rock-salt HfN (space group Fm-3m), Pd substituting for Hf, 1 in 16; hybrid DFT (HSE06); density of electronic states g(E) within roughly 0.4 eV on either side of the Fermi level: 0.235 states/eV per atom
hexagonal Y4GaN3 (space group P6_3/mmc, No. 194), neutral interstitial N (N(i)), supercell size: 48 atoms, reference: pure elements; DFT-LDA (remark: doubtful: it includes the strain energy of another functional's geometry); defect formation energy: -0.74 eV
monoclinic In3Ga3P2Sb4 (space group Cm, No. 8), neutral Sb-on-Ga antisite defect (Sb(Ga)) (next to 2 P and 2 Sb), simulation box of 36 atoms; hybrid DFT (HSE06); density of electronic states g(E) within roughly 0.4 eV on either side of the Fermi level: 0.039 states/eV per atom
rhombohedral BaMg2As2O8 (space group R-3, No. 148), substitutional Sn on the As site (Sn(As)), substitution level 1/8; r2SCAN+D3(BJ)-ATM; M_tot per cell: 1 μ_B; largest atomic spin magnetic moment: 0.607 μ_B